First-principles data

C–H scission step C5H5(a) → cyclo[CCHCHCHCH](a) + H(a) on the HfN(100) slab with Hf/N termination
functional: harmonic transition-state theory on RPBE//rev-vdW-DF2
remark: the program warned about an electronic state
log10 of the forward rate constant in s⁻¹ at 200 °C: -3.2
log10 of the forward rate constant in s⁻¹ at 300 °C: -0.5
log10 of the forward rate constant in s⁻¹ at 400 °C: 1.3
log10 of the reverse rate constant in s⁻¹ at 300 °C, per site at unit coverages: 1.2

the reaction CH3CH2CH* → CH3CH2C* + H* on Mo/N-terminated β-Mo2N(001)
functional: harmonic transition-state theory on optB88-vdW//rev-vdW-DF2
remark: the same calculation in rev-vdW-DF2 missed its lab check on barriers
log10 of the forward rate constant in s⁻¹ at 200 °C: 13.0
log10 of the forward rate constant in s⁻¹ at 300 °C: 13.0
log10 of the forward rate constant in s⁻¹ at 400 °C: 13.0
log10 of the reverse rate constant in s⁻¹ at 300 °C, per site at unit coverages: 7.3

surface reaction CCHCHCHCHC_ads → CHCHCHCHC_ads + C_ads over Ir(111)
functional: harmonic transition-state theory on r2SCAN+rVV10//rev-vdW-DF2
remark: the same calculation in rev-vdW-DF2 missed its lab check on barriers
log10 of the forward rate constant in s⁻¹ at 200 °C: -8.0
log10 of the forward rate constant in s⁻¹ at 300 °C: -4.1
log10 of the forward rate constant in s⁻¹ at 400 °C: -1.3
log10 of the reverse rate constant in s⁻¹ at 300 °C, per site at unit coverages: -4.5

BH3* + F* → BH2* + HF* on Mo(110) (10.7 F/nm² precoverage), 1.12 nm² cell
functional: harmonic transition-state theory on r2SCAN+rVV10//rev-vdW-DF2
remark: the same calculation in rev-vdW-DF2 missed its lab check on clean surfaces' barriers; the layer rearranges into a higher form than its reference, and a lower one may exist; the layer has a lower arrangement that the search missed
log10(kf/s⁻¹) at 200 °C, per site at unit coverages: -4.1
log10(kf/s⁻¹) at 300 °C, per site at unit coverages: -1.1
log10(kf/s⁻¹) at 400 °C, per site at unit coverages: 1.1

dissociation of adsorbed SiH3Cl into adsorbed SiH2Cl and H on W(110)
functional: harmonic transition-state theory on rev-vdW-DF2
remark: this method missed its lab check on barriers; it probably has a faster way to split
log10 of the forward rate constant in s⁻¹ at 200 °C: 12.9
log10 of the forward rate constant in s⁻¹ at 300 °C: 12.9
log10 of the forward rate constant in s⁻¹ at 400 °C: 12.9
log10 of the reverse rate constant in s⁻¹ at 300 °C, per site at unit coverages: 9.4
log₁₀ of the surface reaction probability per collision from the gas phase at 300 °C: 0.0

reaction SiN(CH3)2* → N(CH3)2* + Si* on Si-terminated TiSi(210) (axes b < c < a)
functional: harmonic transition-state theory on rev-vdW-DF2
remark: this method missed its lab check on barriers
log10 of the forward rate constant in s⁻¹ at 200 °C: 5.2
log10 of the forward rate constant in s⁻¹ at 300 °C: 6.6
log10 of the forward rate constant in s⁻¹ at 400 °C: 7.7
log10 of the reverse rate constant in s⁻¹ at 300 °C, per site at unit coverages: 9.0

reaction Rh(Cp)* → Rh(cyclo[CCHCHCHCH])* + H* on Rh(111)
functional: harmonic transition-state theory on RPBE//rev-vdW-DF2
log10 of the forward rate constant in s⁻¹ at 200 °C: -1.3
log10 of the forward rate constant in s⁻¹ at 300 °C: 1.2
log10 of the forward rate constant in s⁻¹ at 400 °C: 2.9
log10 of the reverse rate constant in s⁻¹ at 300 °C, per site at unit coverages: 6.9

dissociation of adsorbed CH3NH2 into adsorbed CH3NH and H on Ru(0001)
functional: harmonic transition-state theory on rev-vdW-DF2
remark: this method missed its lab check on barriers
log10 of the forward rate constant in s⁻¹ at 200 °C: 2.0
log10 of the forward rate constant in s⁻¹ at 300 °C: 3.9
log10 of the forward rate constant in s⁻¹ at 400 °C: 5.2
log10 of the reverse rate constant in s⁻¹ at 300 °C, per site at unit coverages: 1.3
log₁₀ of the surface reaction probability per collision from the gas phase at 300 °C: -1.3

loss of one N(CH3)2 ligand from Al(N(CH3)2)2(Cp)* to give Al(N(CH3)2)(Cp)* and N(CH3)2* on the Al/Ir termination of IrAl(110)
functional: harmonic transition-state theory on optB88-vdW//rev-vdW-DF2
remark: the same calculation in rev-vdW-DF2 missed its lab check on barriers
log10 of the forward rate constant in s⁻¹ at 200 °C: 1.5
log10 of the forward rate constant in s⁻¹ at 300 °C: 3.6
log10 of the forward rate constant in s⁻¹ at 400 °C: 5.1
log10 of the reverse rate constant in s⁻¹ at 300 °C, per site at unit coverages: 3.7
log₁₀ of the surface reaction probability per collision from the gas phase at 300 °C: 0.0

dissociation of adsorbed Ti(NH3)Cl3 into adsorbed Ti(NH2)Cl3 and H on the N/Ti-terminated TiN(100) surface
functional: harmonic transition-state theory on RPBE//rev-vdW-DF2
log10 of the forward rate constant in s⁻¹ at 200 °C: 6.9
log10 of the forward rate constant in s⁻¹ at 300 °C: 7.8
log10 of the forward rate constant in s⁻¹ at 400 °C: 8.4
log10 of the reverse rate constant in s⁻¹ at 300 °C, per site at unit coverages: 2.4

the reaction SiClCH3* → CH3* + SiCl* on Si-terminated Mo3Si(110)
functional: harmonic transition-state theory on r2SCAN+rVV10//rev-vdW-DF2
remark: the same calculation in rev-vdW-DF2 missed its lab check on barriers
log10 of the forward rate constant in s⁻¹ at 200 °C: -1.0
log10 of the forward rate constant in s⁻¹ at 300 °C: 1.4
log10 of the forward rate constant in s⁻¹ at 400 °C: 3.0
log10 of the reverse rate constant in s⁻¹ at 300 °C, per site at unit coverages: 2.4

CH3NC(CH3)NCH2* → CH3NC(CH3)NCH* + H* on the Al-terminated RuAl(100) surface
functional: harmonic transition-state theory on optB88-vdW//rev-vdW-DF2
remark: the same calculation in rev-vdW-DF2 missed its lab check on barriers
log10 of the forward rate constant in s⁻¹ at 200 °C: -0.6
log10 of the forward rate constant in s⁻¹ at 300 °C: 1.9
log10 of the forward rate constant in s⁻¹ at 400 °C: 3.6
log10 of the reverse rate constant in s⁻¹ at 300 °C, per site at unit coverages: 8.7
log₁₀ of the surface reaction probability per collision from the gas phase at 300 °C: 0.0

dissociation of adsorbed CH3CCHCCH2 into adsorbed CH3CCHCCH and H on the Al/Co-terminated CoAl(110) surface
functional: harmonic transition-state theory on rev-vdW-DF2
remark: this method missed its lab check on barriers
log10 of the forward rate constant in s⁻¹ at 200 °C: 12.2
log10 of the forward rate constant in s⁻¹ at 300 °C: 12.4
log10 of the forward rate constant in s⁻¹ at 400 °C: 12.5
log10 of the reverse rate constant in s⁻¹ at 300 °C, per site at unit coverages: 5.2

dissociation of adsorbed CH3CCHC(CH2)O into adsorbed CH3CCHCCH2 and O on the Co/Si-terminated CoSi(100) surface
functional: harmonic transition-state theory on rev-vdW-DF2
remark: this method missed its lab check on barriers
log10 of the forward rate constant in s⁻¹ at 200 °C: 3.6
log10 of the forward rate constant in s⁻¹ at 300 °C: 5.2
log10 of the forward rate constant in s⁻¹ at 400 °C: 6.3
log10 of the reverse rate constant in s⁻¹ at 300 °C, per site at unit coverages: 1.0

reaction BC* → B* + C* on Si-terminated PtSi(011) (axes b < a < c)
functional: harmonic transition-state theory on optB88-vdW//rev-vdW-DF2
remark: the same calculation in rev-vdW-DF2 missed its lab check on barriers; the surface itself rearranges; a much lower path may exist
log10 of the forward rate constant in s⁻¹ at 200 °C: -9.8
log10 of the forward rate constant in s⁻¹ at 300 °C: -5.8
log10 of the forward rate constant in s⁻¹ at 400 °C: -3.0
log10 of the reverse rate constant in s⁻¹ at 300 °C, per site at unit coverages: 7.3

dissociation of adsorbed CH3CHO into adsorbed CH3CO and H on the Ni/Si-terminated NiSi(111) surface
functional: harmonic transition-state theory on r2SCAN+rVV10//rev-vdW-DF2
remark: the same calculation in rev-vdW-DF2 missed its lab check on barriers
log10 of the forward rate constant in s⁻¹ at 200 °C: 6.8
log10 of the forward rate constant in s⁻¹ at 300 °C: 7.9
log10 of the forward rate constant in s⁻¹ at 400 °C: 8.6
log10 of the reverse rate constant in s⁻¹ at 300 °C, per site at unit coverages: 5.0
log₁₀ of the surface reaction probability per collision from the gas phase at 300 °C: 0.0